According to HSE, monoclinic Ga$_{2}$AlPSe$_{3}$ [Cm, #8] has a calculated lowest direct bandgap of 1.593 eV.

According to optPBE-vdW, cubic LiTiRhSn [F$\bar{4}$3m, #216] has a formation energy per atom of -0.65 eV atom⁻¹.